Sc3Ir2PdAl3 in P-62m / r2SCAN / electric field gradient V_zz at Sc: 2.06 ×10²¹ V/m² / EFG asymmetry parameter η at the Sc site: 0.75 / Sc quadrupolar coupling magnitude: 10.9 MHz / frequency of the uppermost Sc NQR line: 2.21 MHz / electric field gradient V_zz at Al: -0.63 ×10²¹ V/m² / EFG asymmetry parameter η at the Al site: 0.86